BaAu2S2 (I41/amd) by r²SCAN → ΔHf -1.10 eV per atom
GaSrGeH (P3m1), temperature: 300, grain: 20, mass of: Ge, mass: 124.0 by Boltzmann equation in r²SCAN+rVV10, with Ge's mass set to 124 → average lattice thermal conductivity at 300 K (BTE, r2SCAN) with the atomic mass of one element changed 7.26 W m-1 K-1, phonon thermal conductivity κph in the highest-κ direction at 300 K, from the Boltzmann equation with r2SCAN and a modified mass for one element 8.50 W m-1 K-1, smallest principal component of the lattice thermal conductivity tensor at 300 K from the Boltzmann transport equation with r²SCAN and a modified mass for one element 4.76 W m-1 K-1, lattice thermal conductivity anisotropy κ_max/κ_min at 300 K with one element's mass changed (BTE, r2SCAN) 1.79, κ_lat (avg., isotopically pure, 300 K, r2SCAN-BTE, mass of one element modified) 7.60 W m-1 K-1, r²SCAN BTE mode-averaged phonon linewidth normalized by frequency at 300 K with mass substitution on one element 0.85 %
neodymium cobalt germanide (NdCo2Ge2) (I4/mmm) by PBEsol → V/N 16.0 Å³ per atom
hcp Mg, (10-11) facet by r²SCAN → surface energy σ 0.71 J/m2 [experiment: Mg (P63/mmc): mean surface energy = 0.79 J/m²]
CsCl-type HgLi by r²SCAN → bulk elastic modulus 36 GPa
bismuth scandium sulfide (BiScS3) (R3c) by HSE06 → calculated direct gap Eg^dir 2.48 eV, calculated band gap in the presence of spin-orbit coupling 1.64 eV, density 4.85 g/cc, decomposition energy (negative if stable) 40 meV/atom
vanadium nitride (V3N2) (Pmn21) by PBEsol → bulk elastic modulus 296 GPa
Zr2PTe (R3m) by r²SCAN → magnetic moment 0.00 Bohr magnetons per atom
titanium carbide (Ti6C5) (C2/m) by r²SCAN → bulk elastic modulus 215 GPa
MgSb2 (Immm) by r²SCAN+rVV10 → density 5.73 g/cc, decomposition energy (negative if stable) 140 meV/atom, cohesion energy 2.60 eV per atom, DOS(EF) 0.37 per eV per atom
hafnium zirconium nitride (Hf4ZrN5) (I4/m) by r²SCAN → V/N 11.7 Å³ per atom
MgZn3Te4 (I-42m) by a photodiode's simulation (drift-diffusion, with HSE06's gap and AMSET on r²SCAN's bands) → bandwidth-efficiency product 0.00 GHz, quantum efficiency at a wavelength of 630 nm 0.00 %